compound & symmetry & case & method & remark & result & experimental value \\
\hline
chalcopyrite cadmium tin arsenide & - & - & PET-OMAD-S (machine-learned potential) & - & volume 28.0 Å3/atom & - \\
Cs$_{2}$HgO$_{2}$ & I4/mmm & - & PBEsol & - & incompressibility 25 GPa & - \\
A15 trivanadium silicide & - & - & r²SCAN & - & mean density of states in a window of roughly ±0.2 eV centred on E$_{F}$ 1.412 states/eV per atom & - \\
ordered AlSb$_{0.25}$P$_{0.75}$ & P-43m & - & LDA & - & volume 21.9 Å3/atom & - \\
HfTaC$_{2}$ & P4/nmm & - & PET-OMAD-S (machine-learned potential) & without LO-TO splitting & top zone-centre optical mode 656 cm^-1 & - \\
MgZn2O3 & P3m1 & +1% uniaxial strain along [0001] & rigid-ion Morse (force field) & - & volume 11.9 Å3/atom & - \\
hexagonal lanthanum oxysulfide & P-3m1 & under 2 GPa pressure & PBEsol & - & lowest ω$_{opt}$(Γ) (< 0 if imaginary) 108.3 cm^-1; orientation-averaged phonon thermal conductivity at 300 K 13.62 W/mK; lattice thermal conductivity κ$_{⊥}$ (normal to c) at 300 K 14.97 W/mK; c-axis phonon thermal conductivity κ$_{ph}$ at T = 300 K 10.93 W/mK; average lattice thermal conductivity of the isotopically pure crystal at 300 K 13.65 W/mK & La2O2S (hexagonal, P-3m1) at ambient pressure: thermal conductivity 0.05 W/(cm K), or 5 W/(m K) (single crystal) \\
cubic BAs & F-43m & -1.5% biaxial strain in the (001) plane & HSE06 & - & computed energy gap 1.70 eV & unstrained BAs (cubic, F-43m): band gap 1.81 eV \\